HSE06 with spin-orbit coupling gives LiTl2CuSiTe4 in Ima2 a calculated VBM–CBM gap of 0.51 eV.
r2SCAN+rVV10 predicts that Ag1 Cu2 O4 P1 in P-1 has a crystal density of 5.84 g/cc, an energy above the convex hull of competing phases of 49 meV/atom, a cohesive energy of 4.63 eV atom⁻¹ and a N(EF) of 0.06 per eV per atom.
r2SCAN+rVV10 predicts that Ga2 Mn1 P4 Zn2 in I-42m has a formation energy of -0.34 eV atom⁻¹.
HSE06 gives α-GaF3 a calculated minimum direct energy gap of 7.77 eV and a calculated band gap including spin-orbit coupling of 7.75 eV. In the lab, GaF3 (R-3c) shows a band gap of 9.6 eV (rhombohedral) and a band gap of 9.8 eV.
r2SCAN+U+rVV10 gives Cr1 Ga2 O5 in P2/m (remark: the magnetic order is undecided) a largest local moment of 1.96 Bohr magnetons, a Js of 0.28 T, an abs((N_↑ − N_↓)/(N_↑ + N_↓)) at EF of 100 % and a FM stabilisation energy against the most favourable competing order of 0.0 meV per magnetic atom.
r2SCAN+rVV10 gives I1 S1 V1 in C2/m (remark: the magnetic order is undecided) a magnetic moment of 0.67 μ_B/atom.
r2SCAN+rVV10 predicts that F7 Ru1 Zn1 in P2_12_12_1 has a crystal density of 4.15 g/cc, an energy above the convex hull of competing phases of 9 meV/atom and a cohesive energy of 3.78 eV atom⁻¹.
r2SCAN predicts that Na7 O6 V1 in Pna2_1 has a cell volume per atom of 14.1 A^3/atom.